| Formula | Symmetry | System | Theory | Calculated band gap [eV] |
|---|---|---|---|---|
| CdGePAs(0 1 0) slab | Cc, No. 9 | 12.4 Å film | GLLB-SC | 1.5 |
| Ta5WMo6(0 0 1) slab | Immm, No. 71 | 20.3 Å film | DFT-HSE06 | 0.0 |